Within PET-OMat-S (machine-learned potential), AgPtNiZn in I-4m2, No. 119 is found to have a lowest ω_opt(Γ) (< 0 if imaginary) of 128.8 cm⁻¹.